At the r²SCAN ΔSCF on HSE06 geometries level, an O atom (bonded to 1 Ga at 1.84 Å and 2 Hf at 2.07 to 2.25 Å; 2.6 Å from the defect's centre; 0.7 Å into the amorphous HfO2 from the interface) at an O vacancy (charge +2; 0.5 Å into the amorphous In3GaZn2O8 from the interface) in a stack of bilayer of a-HfO<sub>2</sub> on top of a-In<sub>3</sub>GaZn<sub>2</sub>O<sub>8</sub> (remark: atoms' shifts narrowly missed their lab check; one small model of the interface; includes a wider rearrangement of the stack) shows a core-level O 1s binding-energy shift (relative to the same atom without the defect) of 0.60 eV.

According to HSE06 ΔSCF on r²SCAN geometries, an O atom (of a hydroxyl; neighbours Ga at 1.94 Å (which has 5 O), Ga at 2.02 Å (5 O); H at 0.974 Å; 0.97 Å from the defect) at interstitial H (charge +1; as a hydroxyl; nearest metals Ga at 2.4 Å, Ga at 2.5 Å, Ga at 2.9 Å, In at 3.0 Å and Ga at 3.1 Å) in amorphous ternary oxide containing indium and gallium in a mole ratio of 1 to 5 (remark: a learned potential made the glass; includes a lasting rearrangement of the glass; without the cell's charged background, about 0.2 eV higher per unit of positive charge) has a core-level O 1s binding-energy shift (relative to its element's mean in the defect-free film) of 1.20 eV.

At the r²SCAN ΔSCF level, an O atom (of a hydroxyl; neighbours In at 2.07 Å (which has 5 O), In at 2.15 Å (6 O); H at 0.989 Å; 0.99 Å from the defect) at interstitial H (charge +1; as a hydroxyl; nearest metals Zn at 2.4 Å, In at 2.6 Å, In at 2.7 Å, In at 2.7 Å and Zn at 3.0 Å) in amorphous ternary oxide containing indium and zinc in a mole ratio of 2 to 1 (remark: a learned potential made the glass; includes a lasting rearrangement of the glass; without the cell's charged background, about 0.2 eV higher per unit of positive charge) shows a core-level O 1s binding-energy shift (relative to its element's mean in the defect-free film) of 1.33 eV.

According to r²SCAN ΔSCF on HSE06 geometries, an O atom (bonded to 1 Al at 1.76 Å, 1 Ga at 1.81 Å and 1 Zn at 2.04 Å; 4.7 Å from the defect's centre; 0.1 Å into the amorphous InGaZnO4 from the interface) at an O vacancy (charge 0; 0.2 Å into the amorphous InGaZnO4 from the interface) in a stack of amorphous Al2O3 on amorphous InGaZnO4 (remark: atoms' shifts narrowly missed their lab check; one small model of the interface) has a core-level O 1s binding-energy shift (relative to the mean line inside the amorphous InGaZnO4 without the defect) of 0.42 eV.

According to LAK ΔSCF on r²SCAN geometries, a hydroxyl's O at interstitial H (charge +1) in low-density amorphous InGaZnO<sub>4</sub> (4.75 g/cm³) (remark: a learned potential made the glass; without the cell's charged background, about 0.2 eV higher per unit of positive charge; some sites aren't minima in HSE06; some sites include a lasting rearrangement of the glass) has a core-level O 1s binding-energy shift (relative to its element's mean in the defect-free film, mean over 33 sites) of 1.83 eV, a core-level O 1s binding-energy shift (relative to its element's mean in the defect-free film, lowest of 33 sites) of 1.04 eV and a core-level O 1s binding-energy shift (relative to its element's mean in the defect-free film, highest of 33 sites) of 2.44 eV.

At the PBEsol ΔSCF on r²SCAN+rVV10 geometries level, an O atom (bonded to C) of intact adsorbed tricarbonyl(1,3-cyclohexadiene)ruthenium on Mo(110) with one threefold-site O atom per two top-layer Mo atoms (2×1 periodicity) (0.89 nm⁻² coverage) (remark: not checked against measurements; a bond of the surface opens) shows a core-level O 1s binding-energy shift (relative to O bonded to C in gaseous Ru(chd)(CO)3, after adding the adsorbate-free surface's work function) of -1.29 eV.

According to HSE06 ΔSCF, an O atom (bonded to 3 Al at 1.75 to 1.99 Å; 1.8 Å into the amorphous Al2O3 from the interface) in a stack of bilayer of a-HfO<sub>2</sub> on top of a-Al<sub>2</sub>O<sub>3</sub> (remark: atoms' shifts narrowly missed their lab check; one small model of the interface) has a core-level O 1s binding-energy shift (relative to the mean line inside the amorphous Al2O3) of 0.17 eV.

At the PBEsol ΔSCF on r²SCAN geometries level, an O atom (bonded to 2 Hf at 2.01 to 2.02 Å and 1 Ti at 2.13 Å; 2.9 Å from the defect's centre; 2.1 Å into the monoclinic HfO2(001) from the electrode's outer plane) at interstitial C (0.5 Å outside the electrode's outer plane) in a stack of monoclinic HfO<sub>2</sub>(001) sandwiched between Ti<sub>3</sub>AlC(001) electrodes (remark: atoms' shifts narrowly missed their lab check; one small model of the interface; the stack's own moments are left out; the shift's zero is unsure by a few tenths of an eV) shows a core-level O 1s binding-energy shift (relative to the mean line 3 to 5.5 Å from the metal in the monoclinic HfO2(001) without the defect) of -0.87 eV, an initial-state part of the O 1s shift (relative to the mean line 3 to 5.5 Å from the metal in the monoclinic HfO2(001) without the defect) of -0.50 eV and a final-state (screening) part of the O 1s shift (relative to the mean line 3 to 5.5 Å from the metal in the monoclinic HfO2(001) without the defect) of -0.37 eV.

According to HSE06 ΔSCF on r²SCAN geometries, an O atom (neighbours Ga at 1.88 Å (which has 5 O), Ga at 2.08 Å (5 O), In at 2.17 Å (5 O), In at 2.34 Å (5 O); 1.56 Å from the defect) at an O vacancy (charge +2; the missing O was bonded to 2 In and 1 Ga; nearest metals Ga at 2.0 Å, In at 2.1 Å, In at 2.5 Å, In at 3.0 Å and In at 3.2 Å) in amorphous In-Ga oxide (In:Ga = 1:2) (remark: not checked against measurements; a learned potential made the glass; without the cell's charged background, about 0.2 eV higher per unit of positive charge) has a core-level O 1s binding-energy shift (relative to its element's mean in the defect-free film) of 0.54 eV.

At the r²SCAN ΔSCF level, an O atom (neighbours Zn at 1.97 Å (which has 4 O), In at 2.09 Å (6 O), In at 2.22 Å (4 O), In at 2.33 Å (6 O); 3.73 Å from the defect) at an O vacancy holding one H (charge -1; as H on metal; the missing O was bonded to 3 In and 1 Ga; nearest metals In at 2.0 Å, Ga at 2.1 Å, In at 2.2 Å, In at 2.2 Å and Zn at 3.3 Å) in amorphous In-Ga-Zn oxide (In:Ga:Zn = 3:1:2) (remark: not checked against measurements; a learned potential made the glass; it may ionize in a larger cell; metals trap two of the electrons, and in HSE06 such forms are almost never as stable as charge +1; without the cell's charged background, about 0.2 eV higher per unit of positive charge) shows a core-level O 1s binding-energy shift (relative to its element's mean in the defect-free film) of -0.58 eV.

At the r²SCAN ΔSCF level, an O atom (neighbours Ga at 1.94 Å (which has 4 O), Zn at 2.01 Å (4 O), Zn at 2.04 Å (4 O), Ga at 2.14 Å (4 O); 2.61 Å from the defect) at an O vacancy (charge 0; the missing O was bonded to 3 Ga; nearest metals Ga at 1.6 Å, Ga at 1.7 Å, Ga at 2.4 Å, Zn at 3.0 Å and Zn at 3.4 Å) in amorphous ternary oxide containing gallium and zinc in a mole ratio of 1 to 1 (remark: not checked against measurements; a learned potential made the glass) shows a core-level O 1s binding-energy shift (relative to its element's mean in the defect-free film) of 0.43 eV.

At the PBEsol ΔSCF on HSE06 geometries level, an O atom (bonded to 2 Si at 1.62 to 1.66 Å with an angle of 130°; 3.3 Å from the defect's centre; 0.8 Å into the amorphous SiO2 from the interface) at a Si dangling bond (backed by three Si) (charge 0; spin moment 1 μB; 0.9 Å into the Si from the interface) in a stack of Si(001)–SiO<sub>2</sub> interface subjected to a biaxial compression of 1.5% (remark: atoms' shifts narrowly missed their lab check; one small model of the interface; the mean of any spin-split line) shows a core-level O 1s binding-energy shift (relative to the same atom without the defect) of -0.02 eV.

According to LAK ΔSCF on r²SCAN geometries, an O atom (neighbours Ga at 1.81 Å (which has 4 O), Zn at 1.93 Å (4 O), Ga at 2.21 Å (5 O); 2.85 Å from the defect) at interstitial H (charge -1; as H on metal; nearest metals Zn at 1.6 Å, Zn at 1.7 Å, Ga at 2.7 Å, Zn at 3.0 Å and Ga at 3.5 Å) in amorphous ternary oxide containing gallium and zinc in a mole ratio of 1 to 2 (remark: not checked against measurements; a learned potential made the glass; usually not the lowest form at this charge; includes a lasting rearrangement of the glass; without the cell's charged background, about 0.2 eV higher per unit of positive charge) has a core-level O 1s binding-energy shift (relative to its element's mean in the defect-free film) of -0.87 eV.

According to PBEsol ΔSCF on HSE06+D3(BJ) geometries, an O atom (bonded to 2 Al at 1.68 to 1.72 Å with an angle of 116°; 0.0 Å from the defect's centre; 1.5 Å into the amorphous Al2O3 from the interface) at an O dangling bond (backed by two Al) (charge -1; 1.5 Å into the amorphous Al2O3 from the interface) in a stack of amorphous Al<sub>2</sub>O<sub>3</sub> on single-layer WSe<sub>2</sub> (remark: atoms' shifts narrowly missed their lab check; one small model of the interface) has a core-level O 1s binding-energy shift (relative to the mean line inside the amorphous Al2O3 without the defect) of -1.81 eV, an initial-state part of the O 1s shift (relative to the mean line inside the amorphous Al2O3 without the defect) of -1.55 eV and a final-state (screening) part of the O 1s shift (relative to the mean line inside the amorphous Al2O3 without the defect) of -0.26 eV.

According to HSE06 ΔSCF on r²SCAN geometries, a vacancy of O next to a vacancy of O in ZrSiO4 (space group I41/amd) (charge -2, atom: O with 1 Si at 1.59 Å and 1 Zr at 2.02 Å, 4.3 Å from the defect) (remark: such values missed their lab check) has a core-level O 1s binding-energy shift (relative to the perfect crystal) of -1.31 eV.

At the HSE06 ΔSCF on r²SCAN+rVV10 geometries level, an O atom (in C5HF6O2; bonded to C; accepting 2 H bonds from O) of reacted hexafluoroacetylacetone (enol) (split into C5HF6O2 (on Hf) and H (on O)) on hydroxylated monoclinic HfO<sub>2</sub>(001) surface (7.6 bridging OH/nm²) (0.95 nm⁻² coverage) (remark: not checked against measurements; other products may be lower) shows a core-level O 1s binding-energy shift (relative to O bonded to C in gaseous Hhfac) of -2.03 eV.

At the LAK ΔSCF on r²SCAN geometries level, an O atom (of a hydroxyl; neighbours In at 2.11 Å (which has 5 O), Ga at 2.18 Å (5 O), In at 2.29 Å (5 O); H at 0.978 Å; 0.98 Å from the defect) at interstitial H (charge -1; as a hydroxyl; nearest metals Ga at 2.5 Å, In at 2.6 Å, In at 2.7 Å, Ga at 2.8 Å and In at 3.5 Å) in amorphous ternary oxide containing indium and gallium in a mole ratio of 2 to 1 (remark: a learned potential made the glass; it may ionize in a larger cell; metals trap two of the electrons, and in HSE06 such forms are almost never as stable as charge +1; without the cell's charged background, about 0.2 eV higher per unit of positive charge) shows a core-level O 1s binding-energy shift (relative to its element's mean in the defect-free film) of 1.66 eV.

At the HSE06 ΔSCF level, an O atom (bonded to 1 H at 1.00 Å, 1 Si at 1.70 Å and 1 Hf at 2.26 Å; bonded to the added H; at the SiO2/HfO2 interface nearest the channel's lower face) at interstitial H (charge +1; 0.2 Å into the amorphous SiO2 from the SiO2/HfO2 interface nearest the channel's lower face) in a stack of Si(110)/SiO<sub>2</sub>/HfO<sub>2</sub> stack (remark: atoms' shifts narrowly missed their lab check; one small model of the interface) shows a core-level O 1s binding-energy shift (relative to the same atom without the defect) of 2.00 eV.

At the r²SCAN ΔSCF level, a complex of Hf incorporated on the Si sublattice and a Na interstitial defect in α-quartz SiO<sub>2</sub> (space group P3<sub>2</sub>21, no. 154) (charge +1, atom: O with 1 Si at 1.62 Å, 1 Hf at 1.96 Å and 1 Na at 2.48 Å, 2.0 Å from the defect) (remark: such values missed their lab check) shows a core-level O 1s binding-energy shift (relative to the perfect crystal) of 0.16 eV, an initial-state part of the O 1s shift (relative to the perfect crystal) of 0.74 eV and a final-state (screening) part of the O 1s shift (relative to the perfect crystal) of -0.58 eV.

According to PBEsol ΔSCF on r²SCAN geometries, Au incorporated on the Ti sublattice in rutile TiO<sub>2</sub> (charge +1, atom: O with 2 Ti at 1.98 to 2.00 Å and 1 Au at 1.99 Å, 2.0 Å from the defect) (remark: such values missed their lab check; less sure, as charge may have moved towards the hole) has a core-level O 1s binding-energy shift (relative to the perfect crystal) of 0.40 eV.

At the LAK ΔSCF on r²SCAN geometries level, the O atom (of those within 4 Å) whose 1s level changes most at an O vacancy (charge +2) in a-In–Ga–Zn–O with cation ratio In:Ga:Zn = 1:1:2 (remark: not checked against measurements; a learned potential made the glass; without the cell's charged background, about 0.2 eV higher per unit of positive charge; some sites aren't minima in HSE06; most sites include a lasting rearrangement of the glass) shows a core-level O 1s binding-energy shift (relative to its element's mean in the defect-free film, mean over the 3 sites where it's bonded to 1 In, 1 Ga and 1 Zn) of 0.57 eV.

According to HSE06 ΔSCF, an O atom (bonded to 1 Ga at 1.84 Å and 2 In at 2.15 to 2.18 Å; 5.1 Å from the defect's centre; 1.3 Å into the amorphous In3GaZn2O8 from the interface) at an O vacancy (charge 0; 1.1 Å into the amorphous In3GaZn2O8 from the interface) in a stack of bilayer of a-Al<sub>2</sub>O<sub>3</sub> on top of a-In<sub>3</sub>GaZn<sub>2</sub>O<sub>8</sub> (remark: atoms' shifts narrowly missed their lab check; one small model of the interface; includes a wider rearrangement of the stack; atoms move off their sites) has a core-level O 1s binding-energy shift (relative to the mean line inside the amorphous In3GaZn2O8 without the defect) of -0.32 eV.

According to LAK ΔSCF on r²SCAN geometries, an O atom (neighbours Zn at 1.93 Å (which has 4 O), Zn at 1.94 Å (3 O), Zn at 2.15 Å (4 O), In at 2.22 Å (5 O); 2.66 Å from the defect) at an O vacancy holding one H (charge +1; as H on metal; the missing O was bonded to 1 In and 3 Zn; nearest metals In at 1.8 Å, Zn at 2.1 Å, Zn at 2.3 Å, Zn at 3.1 Å and Zn at 3.3 Å) in amorphous ternary oxide containing indium and zinc in a mole ratio of 1 to 1 (remark: not checked against measurements; a learned potential made the glass; includes a lasting rearrangement of the glass; without the cell's charged background, about 0.2 eV higher per unit of positive charge) has a core-level O 1s binding-energy shift (relative to its element's mean in the defect-free film) of 0.14 eV.

At the PBEsol ΔSCF on HSE06 geometries level, an O atom (bonded to 1 Si at 1.57 Å and 1 Al at 1.90 Å with an angle of 151°; bonded to the added Si; 0.4 Å into the amorphous Al2O3 from the interface) at a Ga dangling bond (backed by two As and one O) with Si in place of the Ga (charge +2; 0.9 Å into the In0.5Ga0.5As from the interface) in a stack of Al2O3 on cation-terminated In0.5Ga0.5As(001) (remark: atoms' shifts narrowly missed their lab check; one small model of the interface; the alloy is an ordered stand-in; includes a wider rearrangement of the stack; the defect has rebonded away from its first site) shows a core-level O 1s binding-energy shift (relative to the same atom without the defect) of 0.98 eV, an initial-state part of the O 1s shift (relative to the same atom without the defect) of 1.00 eV and a final-state (screening) part of the O 1s shift (relative to the same atom without the defect) of -0.02 eV.

At the HSE06 ΔSCF on r²SCAN+rVV10 geometries level, an O atom (in C4H9O; bonded to C, and to Si of the surface) of reacted tBuOH (split into C4H9O (on Si) and H (on Ge)) on Si<sub>0.5</sub>Ge<sub>0.5</sub>(100)-(2×1):H with one H per dimer atom (0.82 nm⁻² coverage) (remark: not checked against measurements; one random arrangement of the alloy; other products may be lower) shows a core-level O 1s binding-energy shift (relative to O bonded to H and C in gaseous tBuOH) of -2.20 eV.

At the RPBE ΔSCF on r²SCAN+rVV10 geometries level, an O atom (in CH3O; bonded to C, and to 3 Ti of the surface) of reacted MeOH (split into CH3O (on Ti) and H (on Ti)) on clean Ti(0001) surface (0.84 nm⁻² coverage) (remark: not checked against measurements; other products may be lower) shows a core-level O 1s binding-energy shift (relative to O bonded to H and C in gaseous MeOH, after adding the adsorbate-free surface's work function) of -2.40 eV.

According to r²SCAN ΔSCF, an O atom (neighbours Zn at 1.91 Å (which has 4 O), In at 2.00 Å (4 O), In at 2.02 Å (5 O)) in a-In–Ga–Zn–O with cation ratio In:Ga:Zn = 5:1:3 (defect-free, melt-quenched sample 5) (remark: not checked against measurements; a learned potential made the glass) has a core-level O 1s binding-energy shift (relative to its element's mean in the defect-free film) of -0.25 eV.

According to r²SCAN ΔSCF on r²SCAN+rVV10 geometries, an O atom (in C4H10AlO3; bonded to O and C; accepting an H bond from O) of the adsorbed product of the step O-AlEt2* + O3 → O-AlEt(CH2CH2-OOOH)* (earlier: AlEt3 monomer binds at O-H and loses Et as C2H6) on hydroxyl-terminated α-Al<sub>2</sub>O<sub>3</sub>(0001) at a bridging OH coverage of 15.3 nm⁻² (0.73 nm⁻² coverage) (remark: not checked against measurements; the product may have lower forms; less sure, as electrons probably drifted into a level that the hole pulls down) has a core-level O 1s binding-energy shift (relative to O bonded to O in gaseous O3) of -3.78 eV and a final-state (screening) part of the O 1s shift (relative to O bonded to O in gaseous O3) of -1.96 eV.

According to PBEsol ΔSCF on HSE06 geometries, an O atom (bonded to 1 H at 1.01 Å, 1 Zn at 1.99 Å and 2 Hf at 2.13 to 2.66 Å; bonded to the added H; 0.4 Å into the amorphous HfO2 from the interface) at a Zn vacancy with added H (charge -1; 1.4 Å into the amorphous InGaZn4O7 from the interface) in a stack of bilayer of a-HfO<sub>2</sub> on top of a-InGaZn<sub>4</sub>O<sub>7</sub> (remark: atoms' shifts narrowly missed their lab check; one small model of the interface; includes a wider rearrangement of the stack; the passivant doesn't stay bonded at the defect) has a core-level O 1s binding-energy shift (relative to the same atom without the defect) of 1.22 eV, an initial-state part of the O 1s shift (relative to the same atom without the defect) of 0.58 eV and a final-state (screening) part of the O 1s shift (relative to the same atom without the defect) of 0.64 eV.

According to r²SCAN ΔSCF on r²SCAN+rVV10 geometries, an O atom (in C5MoO5; bonded to C; one of 2 alike) of reacted Mo(CO)6 (split into C5MoO5 (on Ni) and CO (on Ni)) on clean Ni(111) surface (1.20 nm⁻² coverage) (remark: not checked against measurements; other products may be lower; a charge-transfer final state, so the main line may lie higher) has a core-level O 1s binding-energy shift (relative to O bonded to C in gaseous hexacarbonylmolybdenum, after adding the adsorbate-free surface's work function) of -2.58 eV and a final-state (screening) part of the O 1s shift (relative to O bonded to C in gaseous hexacarbonylmolybdenum, after adding the adsorbate-free surface's work function) of -2.33 eV.

At the PBEsol ΔSCF on HSE06 geometries level, an O atom (bonded to 2 Hf at 2.14 to 2.30 Å and 2 Zr at 2.21 to 2.33 Å; 4.6 Å from the defect's centre; 2.3 Å into the orthorhombic Hf0.5Zr0.5O2 from the interface) at an O vacancy (charge 0; 1.9 Å into the amorphous SiO2 from the interface) in a stack of Hf<sub>0.5</sub>Zr<sub>0.5</sub>O<sub>2</sub> (orthorhombic, (100) orientation) on SiO<sub>2</sub> (amorphous) (remark: atoms' shifts narrowly missed their lab check; one small model of the interface; the alloy is an ordered stand-in) shows a core-level O 1s binding-energy shift (relative to the same atom without the defect) of 0.00 eV, an initial-state part of the O 1s shift (relative to the same atom without the defect) of 0.01 eV and a final-state (screening) part of the O 1s shift (relative to the same atom without the defect) of -0.01 eV.

At the HSE06 ΔSCF on r²SCAN geometries level, Sc on Mg's site in MgO (space group Fm-3m) (charge +1, atom: O with 1 Sc at 2.10 Å and 5 Mg at 2.12 to 2.14 Å, 2.1 Å from the defect) (remark: such values missed their lab check) shows a core-level O 1s binding-energy shift (relative to the perfect crystal) of 0.71 eV.